compound, symmetry, functional, result
orthorhombic Zr11Ni4Au9, Cmmm, r²SCAN, mean Bader charge (Zr) 1.58 e; mean Bader charge (Ni) -1.07 e; mean Bader charge (Au) -1.46 e
La2RuOsP2O2, P-4m2, r²SCAN, mean Bader charge (La) 2.02 e; mean Bader charge (Ru) -0.10 e; mean Bader charge (Os) -0.26 e; mean Bader charge (P) -0.49 e; mean Bader charge (O) -1.35 e
NiCo3(PO4)4, Pm, HSE06, sizes of the largest moments within atomic spheres (Co) 3.07 μB; sizes of the largest moments within atomic spheres (Ni) 1.04 μB; sizes of the largest moments within atomic spheres (O) 0.15 μB
trigonal SrI2·6H2O, P321, r2SCAN+rVV10, "electrons per atom (filled shells, O 2p) 5.0; band centre from the valence band top (filled shells, O 2p) -5.28 eV; electrons per atom (filled shells, H 1s) 0.4; band centre from the valence band top (filled shells, H 1s) -8.04 eV; electrons per atom (filled shells, I 5p) 5.6; band centre from the valence band top (filled shells, I 5p) -1.10 eV"
monoclinic Pd5Au2, C2/c, r²SCAN, plasma frequency 4.30 eV; rms Fermi velocity 3.24 ×10⁵ m/s; resistivity times mean free path 12.2 ×10⁻¹⁶ Ω m²; lowest plasma frequency 4.00 eV; highest plasma frequency 4.49 eV; resistivity times mean free path along best axis 11.3 ×10⁻¹⁶ Ω m²
rhombohedral LaScAl4, R-3m, r²SCAN, nearest neighbours (Al–Al) 2.77 Å; nearest neighbours (Sc–Al) 3.21 Å; nearest neighbours (La–Al) 3.26 Å
monoclinic CuAgAl, C2/m, r²SCAN, width of hyperbolic range 0.00 eV; mean interband ε2 from 800 to 2500 nm 18
rock-salt LuTe, Fm-3m, r2SCAN+rVV10, wavelength (dip in reflectance) 440 nm; reflectance (dip in reflectance) 8 %